First-principles data

According to transition-state theory on r2SCAN+rVV10, the reaction O-H* + O-Ti(C5H5)(NMe2)2* → (O)2Ti(C5H5)(NMe2)* + HNMe2 (later ligand exchange; following O-H* + TiCp(NMe2)3 → O-Ti(C5H5)(NMe2)2* + HNMe2; the grafted Ti is bonded to one O of the surface) on amorphous SiO2 with 4.1 OH per nm² (1.45 nm² cell) (remark: this method missed its lab check on barriers; one patch of a glass that a learned potential made) has a log10 of the barrier-crossing rate constant (k in s⁻¹) at 100 °C of 9.4, a log10 of the barrier-crossing rate constant (k in s⁻¹) at 200 °C of 10.1, a log10 of the barrier-crossing rate constant (k in s⁻¹) at 300 °C of 10.5 and a log10 of the barrier-crossing rate constant (k in s⁻¹) at 400 °C of 10.9.